Simulation summary

Sc₅Pt₄Zn (P4/mmm, No. 123), (1 0 1)-oriented surface, 13.0 Å film | r2SCAN+rVV10 | density of states N(E) averaged over approximately EF ± 0.2 eV 0.583 states/eV per atom
Rh₂Sn (Pnma, No. 62), (0 0 1)-oriented surface, 12.0 Å film | r²SCAN | density of states N(E) averaged over approximately EF ± 0.2 eV 0.858 states/eV per atom
Pt₂AgZn₂ (P4/mbm, No. 127) | GGA-PBEsol | density of states N(E) averaged over approximately EF ± 0.2 eV 0.268 states/eV per atom
TaVMo (P4/nmm, No. 129), (1 0 0)-oriented surface, 6.2 Å film | r2SCAN+SOC | density of states N(E) averaged over approximately EF ± 0.2 eV 0.896 states/eV per atom